Calculated properties

## Ga1 Ta1 Te4 (P2/m), 2D sheet, 2 monolayers
PBE+D3(BJ) results
cleavage energy: 0.55 J/m²

## chromium silicon telluride (CrSiTe3) (R-3), 2D sheet, 2 monolayers
MACE-MPA-0+D3(BJ) (machine-learned potential) results
cleavage energy: 0.42 J/m²

## ordered Sb2Se1.5Te1.5 (C2/m), 2D sheet, 1-layer slab
PET-OMat-S+D3(BJ) (machine-learned potential) results
cleavage energy: 0.38 J/m²

## Cl6 Mn1 Sn1 (R3), 2D sheet, 1-layer slab
rev-vdW-DF2 results
cleavage energy: 0.19 J/m²

## Mo1 Re1 S2 Te2 (Cm), 2D sheet, 2 monolayers
PBE+D3(BJ) results
cleavage energy: 0.66 J/m²

## ordered InTe0.5Se0.5 (R3m), 2D sheet, 2 monolayers
MACE-MPA-0+D3(BJ) (machine-learned potential) results
cleavage energy: 0.37 J/m²

## MoSeTe (P-3m1), sheet, 1 layer
PET-OMAD-S+D3(BJ) (machine-learned potential) results
cleavage energy: 0.94 J/m²

## Bi1 Sb1 Se3 (R3m), 2D sheet, 2 monolayers
MACE-MPA-0+D3(BJ) (machine-learned potential) results
cleavage energy: 0.36 J/m²